We ran r2SCAN+SOC on Zn3Zr (Pm-3m, cubic) and found that its cell volume per atom is 16.4 Å³/atom.
We ran r²SCAN on Ga5PAs3Sb (R3m, rhombohedral) (+2.25% strain applied along the [11-20] axis) and found that its cell volume per atom is 23.7 Å³/atom.
When AlV2 (Fmmm, orthorhombic) is calculated with PBEsol, the cell volume per atom is 13.6 Å³/atom.
When AgNi6Sb (P-6m2, hexagonal) is calculated with HSE06 (remark: doubtful), the cell volume per atom is 13.3 Å³/atom.